Calculated properties

Ru(0001) (clean surface), reaction [C2H2N3]H* + HfCl4 → [C2H2N3]HfCl3* + HCl at a full inhibitor layer of 1,2,4-triazole (bound by triazole → C2H3N3*; 3.8 per nm²), 1.57 nm² surface unit cell by r²SCAN+rVV10 (remark: not checked against measurements; from a constrained structure, not a true saddle; the true top may be higher) => TS energy relative to separated reactants -0.96 eV, energy barrier with respect to the adsorbed state 1.71 eV
gas-phase reaction Bi(CF3)Cl2 → BiCl2 + CF3 by r²SCAN-D4//PBE0-D3(BJ) (remark: not checked against measurements) => reaction enthalpy for bond cleavage at 298 K 171.5 kJ mol⁻¹